DFT results

V2CuSb3 in P-4m2 | r2SCAN meta-GGA | vanadium 3d occupation number per atom: 4.1 | occupied V 3d band centre relative to EF: -1.68 eV | copper 3d occupation number per atom: 9.7 | occupied Cu 3d band centre relative to EF: -3.28 eV | antimony 5s occupation number per atom: 1.7 | occupied Sb 5s band centre relative to EF: -9.77 eV
Sn3PtCa3Ge2 in P-62m | r2SCAN meta-GGA | germanium 4s occupation number per atom: 1.6 | occupied Ge 4s band centre relative to EF: -8.39 eV | germanium 4p occupation number per atom: 3.5 | occupied Ge 4p band centre relative to EF: -2.55 eV